| crystal | symmetry | system | method | remark | E_surf [J/m2] |
|---|---|---|---|---|---|
| half-Heusler YbPdBi | - | (110) face, film thickness 4.7 Å | DFT (PBEsol) | - | 0.92 |
| Sc4Ni2ZnGa intermetallic | R-3m, no. 166 | (10-10) face, film thickness 5.3 Å | PET-OMat-S (machine-learned potential) | - | 1.30 |
| Zr2Ni2Ag | P4/mbm | (100) surface, 10.5 Å film | DFT (PBEsol) | - | 2.10 |
| Ag8In intermetallic | I4/mmm, no. 139 | (100) face, film thickness 4.3 Å | SevenNet-0 (machine-learned potential) | - | 0.91 |
| NiAgCu2Al6 | Cm | (010) surface, 6.2 Å film | HSE06 hybrid DFT | doubtful: it includes the strain energy of another functional's geometry | 1.17 |
| BeZn3S4 (beryllium zinc sulfide) | I-42m, no. 121 | (100) face, film thickness 13.1 Å | PET-OMat-S (machine-learned potential) | - | 1.20 |
| RbAgC2 (rubidium silver carbide) | P4/mmm, no. 123 | (110) face, film thickness 15.8 Å | r2SCAN+rVV10 | - | 0.23 |
| VOF | P41212 | (001) surface, 12.1 Å film | r2SCAN+D3(BJ) | - | 1.70 |
| BaZn2 intermetallic | Imma, no. 74 | (110) face, film thickness 10.5 Å | DFT (PBEsol) | - | 0.69 |
| InGa2As3 (indium gallium arsenide) | C222_1, no. 20 | (110) face, film thickness 5.5 Å | DFT (PBEsol) | - | 0.70 |
| Cu2Al3 | P-3m1 | (11-20) surface, 6.1 Å film | r2SCAN+D4 | - | 1.30 |
| Nb4Au intermetallic | C2/m, no. 12 | (001) face, film thickness 21.7 Å | DFT-LDA | doubtful: it includes the strain energy of another functional's geometry | 2.65 |